Calculated properties

| Formula | System | Theory | Remark | Result |
|---|---|---|---|---|
| Si(100)(2×1) with two H atoms per dimer (one on each Si) | etch step (*Si)2(*SiH)SnH + H2O2(g) → (*Si)(*SiH)SnH(OH) + *Si(OH) (H2O2 breaking the Sn-Si back bond; Sn in place of the reacting Si atom), 1.18 nm² cell | rev-vdW-DF2//r²SCAN+rVV10 | r2SCAN+rVV10 missed its lab check on barriers; a lower path may exist; its electronic state is in doubt; the saddle may be that of another motion | E$_{act}$ (adsorbed reactants → TS) 0.80 eV; saddle-point energy relative to the separated-reactant asymptote 0.51 eV; reverse activation energy 4.21 eV; overall energy barrier (largest rise from any state to a later one) 0.80 eV |
| substitutional Ag at a lattice site 5.2 Å below the ferromagnetic Ni(100) surface | - | BEEF-vdW on rescaled rev-vdW-DF2 geometries | the same calculation in rev-vdW-DF2 missed its lab check on pure metals | ΔE for host + Ag(s) → host with Ag replacing one Ni + Ni(s, ferromagnetic) 1.16 eV |